{"compound": "FeGaZn", "space_group": "Pmmm", "method": "PBEsol", "density [g/cm³]": 7.155, "mean distance to the nearest neighbour [Å]": 2.433, "lattice constant a [Å]": 2.558, "lattice constant b [Å]": 4.093, "lattice constant c [Å]": 4.232, "mean distance from the Zn site to its 10 nearest neighbours [Å]": 2.678}
{"compound": "beta-molybdenum digermanide", "space_group": "I4/mmm", "system": "+1.5% axial strain in the [100] direction", "method": "PBEsol", "density of states within about 0.2 eV of the Fermi level [states/eV per atom]": 0.233, "mean Fermi velocity [10⁵ m/s]": 3.932, "energy relative to the unstrained cell [meV/atom]": 2.832, "uniaxial stress, positive in tension [GPa]": 4.145}
{"compound": "RbK2P", "space_group": "Pm-3m", "method": "SevenNet-l3i5 (machine-learned potential)", "formation energy [eV/atom]": -0.09}
{"compound": "Sc5Ag4Zn", "space_group": "P4/mmm", "method": "r²SCAN", "volume [Å³/atom]": 19.6}
{"compound": "TaRhNi4", "space_group": "F-43m", "method": "PBEsol", "remark": "without LO-TO splitting", "highest zone-center phonon frequency [cm-1]": 441}
{"compound": "Mg6PbO8", "space_group": "Fm-3m", "method": "r²SCAN", "density [g/cm³]": 5.023, "mean distance to the nearest neighbour [Å]": 2.141, "lattice constant a [Å]": 8.600, "mean distance from the Pb site to its 6 nearest neighbours [Å]": 2.130}
{"compound": "CoPt12Rh3", "space_group": "P4/mmm", "method": "PBEsol+DMFT", "largest lasting moment of a d shell in the paramagnet [μB]": 1.735, "largest instantaneous moment of a d shell [μB]": 1.968}
{"compound": "YPt3B2", "space_group": "P6/mmm", "method": "RPA@r2SCAN", "formation energy [eV/atom]": -0.58}
{"compound": "Hf2MnFe3", "space_group": "R-3m", "method": "r²SCAN", "computed band gap [eV]": 0.00}
{"compound": "Pt3Ag2Cu2", "space_group": "C2/m", "method": "EAM (force field)", "lowest optical phonon at the zone centre (negative if imaginary) [cm⁻¹]": 80.76}
{"compound": "CsKMnCl4Br2", "space_group": "I-4m2", "method": "PBEsol", "volume [Å³/atom]": 28.1}
{"compound": "MoPd", "space_group": "Pmma", "system": "+4.5% biaxial strain in the (100) plane", "method": "EAM (force field)", "volume [Å³/atom]": 17.2}
{"compound": "Sr2SbTaO6", "space_group": "Fm-3m", "system": "at p = 6 GPa", "method": "PBEsol", "computed smallest direct gap [eV]": 0.964}
{"compound": "LaVO3", "space_group": "Imma", "method": "r²SCAN", "net magnetic moment [μB/atom]": 0.00}
{"compound": "SrVF6", "space_group": "R-3m", "system": "ferromagnetic (0001) planes stacked antiferromagnetically", "method": "r²SCAN", "net magnetic moment [μB/atom]": 0.00}
{"compound": "Ca2MnI6", "space_group": "R-3", "method": "DD-RSH-CAM", "computed band gap [eV]": 5.21}